First-principles data

Crystal; Symmetry; Case; Method; Remark; Result
Zn4AlGa3O10; Fmm2; -; PBEsol; doubtful; "mean clamped-ion dielectric constant 4.730; directionally averaged long-wavelength refractive index 2.175"
YCuS2; P2/m; -; GW (G0W0 from r²SCAN); -; theoretical minimum vertical band gap 2.228 eV
HfSn3SSe7; P3m1; -1.2% biaxial strain in the (0001) plane; HSE06+D3(BJ); -; "theoretical minimum vertical band gap 1.536 eV; elastic strain energy 3.293 meV per atom; average in-plane stress (tensile positive) -1.865 GPa"
Ga2AlNSb2; Imm2; -; PBEsol; without LO-TO splitting; highest optical phonon frequency at Γ 530 cm-1